First-principles data

[DFT-r2SCAN] TaSn22GdO48 (Cmm2): formation energy = -1.99 eV/atom
[r2SCAN, harmonic] Ba2Sr2Hf3Nb4O15 (P4/mmm): lowest optical phonon at Γ (negative if imaginary) by r2SCAN = 42 cm⁻¹, highest phonon at Γ without the LO shift by r2SCAN = 777 cm⁻¹, lowest phonon among the waves that double the cell (negative if imaginary) by r2SCAN = -92 cm⁻¹, most imaginary phonon (negative, or 0 if there is none) by r2SCAN = -92 cm⁻¹, top of the phonon spectrum by r2SCAN = 824 cm⁻¹
[DFT-r2SCAN] Al2Ru2YB (P4/mmm): bulk modulus = 155 GPa
[r2SCAN+rVV10] Sn2Nb2O7 (P21): volume = 13.8 Å³/atom
[r2SCAN+D4] ThTe2 (Pnma): net magnetic moment = 0.00 μB/atom
[DFT-r2SCAN] Ga3Pa (P63/mmc), (20-21) facet: surface energy = 1.28 J/m2
[DFT-r2SCAN] AlMn4B5 (Cmcm), element: Al: surface energy of the lowest termination of the easiest face = 1.57 J/m², work function of the lowest termination of the easiest face = 3.90 eV, share of Al in the easiest face as seen from above = 88 %
[r2SCAN+rVV10] CaGe3 (R-3m): density = 4.69 g/cm³, energy above competing phases = 41 meV/atom, cohesive energy = 3.99 eV/atom, states at Fermi level = 0.09 per eV per atom